{"compound": "LiFe2NbO6", "space_group": "Fdd2", "method": "r2SCAN", "volume [Å³ per atom]": 10.8}
{"compound": "VClF", "space_group": "Pmma", "method": "r2SCAN+U", "net moment [μB per atom]": 0.00}
{"compound": "LiBF4", "space_group": "C2221", "method": "TASK", "theoretical excess of the least direct gap over the band gap in TASK [eV]": 0.00}
{"compound": "CrHF₂", "space_group": "C2/c", "method": "r2SCAN+U", "energy of formation [eV per atom]": -1.93}
{"compound": "Li₃YI₆", "space_group": "C2", "method": "r2SCAN", "density [g/cm³]": 4.21, "energy above competing phases [meV/atom]": 16, "cohesive energy [eV/atom]": 3.12}
{"compound": "Rb3Bi2Br9", "space_group": "P1", "method": "r2SCAN+rVV10", "density [g/cm³]": 4.61, "cohesive energy [eV/atom]": 2.83, "observed": "Rb3Bi2Br9 (phase not stated): density 4.51 g/cm³ (single crystal)"}
{"compound": "GdCuZn", "space_group": "Pnma", "method": "PBE", "energy of formation [eV per atom]": -0.33}
{"compound": "TbNbO4", "space_group": "P2/c", "method": "HSE06", "remark": "4f levels left out", "theoretical least direct gap [eV]": 5.28}
{"compound": "PtSbS", "space_group": "P213", "method": "PBE", "net moment [μB per atom]": 0.00}
{"compound": "Zr₂N₂Se", "space_group": "P6₃/mmc", "method": "r2SCAN", "density [g/cm³]": 6.27, "energy above competing phases [meV/atom]": -155, "cohesive energy [eV/atom]": 6.59}
{"compound": "Lu₂SnBr₈", "space_group": "C2/m", "method": "HSE06", "theoretical band gap [eV]": 3.41}
{"compound": "La₇Pt₄As₆", "space_group": "P3̄m1", "method": "the learned potential PET-MAD, at its own relaxed structure and not DFT's", "volume, as a learned potential alone relaxes it [Å³ per atom]": 25.75, "formation energy, as a learned potential alone relaxes it [eV per atom]": -1.525, "energy above rivals, as a learned potential alone relaxes it [meV per atom]": 52}
{"compound": "CaNiPd3O8", "space_group": "R-3m", "method": "r2SCAN+U", "density [g/cm³]": 5.20, "energy above competing phases [meV/atom]": -7}
{"compound": "rock-salt BaTe", "space_group": "Fm3̄m", "method": "r2SCAN+rVV10", "net moment [μB per atom]": 0.00}
{"compound": "HgCl2", "space_group": "Pnma", "method": "r2SCAN+D4", "net moment [μB per atom]": 0.00}
{"compound": "Cs2HgGeTe4", "space_group": "I-42m", "system": "start: r²SCAN", "method": "GW (G0W0@r2SCAN)", "theoretical band gap [eV]": 1.64}
{"compound": "LiV₂F₆", "space_group": "P3̄1c", "system": "transition: Curie", "method": "r2SCAN+U fit to orders, mean field", "mean-field Curie temperature by the fit to orders [K]": 159}
{"compound": "Y₄MnFe₃O₁₂", "space_group": "P2₁/c", "method": "r2SCAN", "energy of formation [eV per atom]": -2.86}
{"compound": "NbMoI₈", "space_group": "Ccc2", "method": "r2SCAN+rVV10", "energy of formation [eV per atom]": -0.42}
{"compound": "BaV3Sb5", "space_group": "Cmmm", "method": "r2SCAN", "largest atomic moment [μB]": 1.64, "magnetisation [T]": 0.08, "size of the spin polarisation at Fermi level [%]": 43, "lead of parallel spins over the best other order [meV per magnetic atom]": -78}
{"compound": "Li₆AcSb₃", "space_group": "R3̄m", "system": "start: r²SCAN", "method": "G0W0@r2SCAN", "least direct gap by G0W0 from r2SCAN [eV]": 1.55, "excess of the least direct gap over the band gap by G0W0 from r2SCAN [eV]": 0.57}
{"compound": "MgGeP2", "space_group": "I-42d", "method": "r2SCAN+rVV10", "density [g/cm³]": 3.01, "energy above competing phases [meV/atom]": 11, "cohesive energy [eV/atom]": 3.63, "observed": "MgGeP2 (sphalerite, F-43m): density 2.92 g/cm³ (298 K, X-ray)"}
{"compound": "LuZrCo4B4", "space_group": "P4/mmm", "method": "r2SCAN", "bulk modulus [GPa]": 180}
{"compound": "La3CrN5", "space_group": "I4/mcm", "method": "the Wannier-Mott model (on r2SCAN's masses and permittivity)", "remark": "by the Wannier-Mott model", "theoretical binding energy of the exciton that the optical gap counts [eV]": 0.07}